Task: estimate the r2SCAN+rVV10 result for AlMe2Cl adsorbed on bare α-Al2O3(0001) (intact molecule, surface coverage 0.73 nm^-2) (remark: not checked against measurements; counts from the monomer, though the vapour can be largely dimers).
Answer: electronic adsorption energy ΔE_ads, exothermic negative -4.46 eV

Q: What does r2SCAN+rVV10 give for N2 adsorbed on OH-terminated amorphous HfO2 (6.7 OH nm⁻²) (intact molecule, surface coverage 0.84 nm^-2) (remark: not checked against measurements; one small patch, and a learned potential made the glass)?
A: The electronic adsorption energy ΔE_ads, exothermic negative is -0.31 eV.

Task: estimate the optB88-vdW//rev-vdW-DF2 result for Al(CH3CH(CH2)CH3)3 adsorbed on Al/Ir-terminated IrAl(110) (remark: the same calculation in rev-vdW-DF2 missed its lab check).
Answer: adsorbate binding energy (negative = attractive) -1.90 eV and energy of formation from Al(s), CH4(g) and H2(g) 5.68 eV

Task: estimate the HSE06-D3//r2SCAN+rVV10 result for SnI4 on α-cristobalite SiO2(101) with 4.9 single silanols per nm² (intact molecule, surface coverage 0.61 nm^-2) (remark: the same calculation in r2SCAN+rVV10 missed its lab check).
Answer: electronic adsorption energy ΔE_ads, exothermic negative -0.95 eV

Q: What does rev-vdW-DF2 give for the CF3 adsorption complex on clean Mo(110) (intact molecule, surface coverage 0.89 nm^-2) (remark: the same calculation in r2SCAN+rVV10 missed its lab check)?
A: The electronic adsorption energy ΔE_ads, exothermic negative is -2.54 eV.

Q: What does RPBE-D3//r2SCAN+rVV10 give for SiF4 adsorbed on Ge(100)-(2×1), with one Cl on each dimer atom (coverage 0.78 per nm², intact) (remark: not checked against measurements)?
A: The electronic adsorption energy ΔE_ads, exothermic negative is -0.07 eV.

Q: What does rev-vdW-DF2 give for HfCp(NMe2)3 adsorbed on Ru(0001), with a full layer of H in fcc hollows (intact molecule, surface coverage 0.99 nm^-2) (remark: not checked against measurements; at best metastable, as a reacted form is lower in r2SCAN+rVV10)?
A: The electronic adsorption energy ΔE_ads, exothermic negative is -0.86 eV.

Q: What does RPBE-D3//r2SCAN+rVV10 give for 2,2,6,6-tetramethyl-3,5-heptanedione (enol) adsorbed on β-Si3N4(0001) with 6.0 NH2 and 6.0 NH per nm² (intact molecule, surface coverage 0.67 nm^-2) (remark: not checked against measurements)?
A: The electronic adsorption energy ΔE_ads, exothermic negative is -0.75 eV.

Task: estimate the r2SCAN+rVV10//rev-vdW-DF2 result for SiH4 on Si-terminated tetragonal MoSi2(112) in the presence of preadsorbed oxygen (7.3 × 10¹⁴ atoms/cm²) (lateral cell area: 1.24 nm²) (remark: the same calculation in rev-vdW-DF2 missed its lab check on clean surfaces; the surface itself rearranges; the layer rearranges into a lower form than its reference; the layer has a lower arrangement that the search missed; may include a further rebuilding of the surface).
Answer: adsorbate binding energy (negative = attractive) -0.31 eV and adsorption energy relative to that on the clean surface (positive = destabilized) -0.09 eV

Task: estimate the rev-vdW-DF2 result for the NH3 adsorption complex on clean Ti(0001) (intact molecule, surface coverage 0.84 nm^-2) (remark: the same calculation in r2SCAN+rVV10 missed its lab check; the program warned about an electronic state).
Answer: electronic adsorption energy ΔE_ads, exothermic negative -1.25 eV

Q: What does rev-vdW-DF2 give for BH2N(C(CH3)(NCH3))(CH3) adsorbed on Co(0001) (remark: this method missed its lab check)?
A: The adsorbate binding energy (negative = attractive) is -2.39 eV and the formation energy referenced to gas-phase BH3, NH3, CH4 and H2 is 0.70 eV.

Q: What does RPA@PBEsol//r2SCAN+rVV10 give for H2S on hydroxylated wurtzite ZnO (10-10) with 3.0 on-top OH, 3.0 bridging OH and 3.0 co-adsorbed H2O molecules per nm² (intact molecule, surface coverage 0.75 nm^-2) (remark: not checked against measurements; at best metastable, as a reacted form is lower in r2SCAN+rVV10)?
A: The electronic adsorption energy ΔE_ads, exothermic negative is -0.21 eV.

Task: estimate the optB88-vdW//rev-vdW-DF2 result for CH3CH2CH3/γ-TiAl(110) (Al-terminated) (remark: the same calculation in rev-vdW-DF2 missed its lab check).
Answer: adsorbate binding energy (negative = attractive) -0.32 eV and formation energy relative to CH4(g) and H2(g) 1.01 eV

Q: What does r2SCAN+rVV10//rev-vdW-DF2 give for cyclo[CH(SiH3)CHCHCHCH]* on Ni/Si-terminated NiSi(111) (remark: the same calculation in rev-vdW-DF2 missed its lab check)?
A: The adsorbate binding energy (negative = attractive) is -2.10 eV and the formation energy relative to SiH4(g), CH4(g) and H2(g) is 4.66 eV.

Task: estimate the rev-vdW-DF2//r2SCAN+rVV10 result for atomic O adsorbed on GaN(10-10), with one F on each top Ga and one H on each top N (coverage 1.01 per nm²) (remark: not checked against measurements; a bond of the surface opens).
Answer: electronic adsorption energy ΔE_ads, exothermic negative -2.48 eV and energy of adsorption from half an isolated O2 molecule 0.60 eV

Task: estimate the optB88-vdW//rev-vdW-DF2 result for WCl6 on the (110) surface of tungsten (remark: the same calculation in rev-vdW-DF2 missed its lab check; some starts fell apart, so it may be short-lived).
Answer: adsorbate binding energy (negative = attractive) -3.18 eV and energy of formation from W(s), HCl(g) and H2(g) -4.86 eV

Task: estimate the RPBE-D3//r2SCAN+rVV10 result for SiH2(NMe2)2 adsorbed on a free monolayer of MoS2 (intact molecule, surface coverage 0.72 nm^-2) (remark: not checked against measurements).
Answer: electronic adsorption energy ΔE_ads, exothermic negative -0.53 eV

Q: What does r2SCAN+rVV10 give for MeOH adsorbed on amorphous InGaZnO4 with 6.9 OH per nm² (intact molecule, surface coverage 0.86 nm^-2) (remark: not checked against measurements; one small patch, and a learned potential made the glass; the surface is metastable, as it has a lower form; at best metastable, as a reacted form is lower in r2SCAN+rVV10)?
A: The electronic adsorption energy ΔE_ads, exothermic negative is -1.03 eV.

Q: What does ωB97M-V//r2SCAN+rVV10 give for adsorbed SiHCl3 on unpassivated Si(100) with a p(2×2) buckled-dimer reconstruction (intact molecule, surface coverage 0.85 nm^-2) (remark: the same calculation in r2SCAN+rVV10 missed its lab check; at best metastable, as a reacted form is lower in r2SCAN+rVV10)?
A: The electronic adsorption energy ΔE_ads, exothermic negative is -0.56 eV.

Task: estimate the r2SCAN+rVV10 result for HF/bixbyite-In2O3(111) (clean surface) (intact molecule, surface coverage 0.56 nm^-2) (remark: not checked against measurements; at best metastable, as a reacted form is lower in r2SCAN+rVV10).
Answer: electronic adsorption energy ΔE_ads, exothermic negative -0.31 eV

Q: What does r2SCAN+rVV10//rev-vdW-DF2 give for cyclo[C(CH3)CH2CH2CH2CH] adsorbed on Sc/Si-terminated ScSi(010) (axes c < a < b) (remark: the same calculation in rev-vdW-DF2 missed its lab check; the program warned about an electronic state)?
A: The adsorbate binding energy (negative = attractive) is -0.92 eV and the formation energy relative to CH4(g) and H2(g) is 5.02 eV.

Q: What does HSE06-D3//r2SCAN+rVV10 give for CF2/fluorinated β-Ga2O3(010) (F_t 2.9 nm⁻², F_br 8.7 nm⁻²) (intact molecule, surface coverage 0.73 nm^-2) (remark: not checked against measurements; the surface is metastable, as it has a lower form; a bond of the surface opens)?
A: The electronic adsorption energy ΔE_ads, exothermic negative is -1.76 eV.

Q: What does rev-vdW-DF2 give for Ni(PF3)4 adsorbed on (110)-oriented NiAl with Al/Ni termination after predeposition of 21.9 Ni atoms/nm² (lateral cell area: 1.64 nm²) (remark: this method missed its lab check on clean surfaces; the program warned about an electronic state)?
A: The adsorbate binding energy (negative = attractive) is -0.52 eV and the adsorption energy relative to that on the clean surface (positive = destabilized) is -0.07 eV.

Task: estimate the r2SCAN+rVV10//rev-vdW-DF2 result for SiCl2 adsorbed on the Si-terminated Mo3Si(110) surface (remark: the same calculation in rev-vdW-DF2 missed its lab check).
Answer: adsorbate binding energy (negative = attractive) -2.67 eV and formation energy relative to HCl(g), SiH4(g) and H2(g) -2.59 eV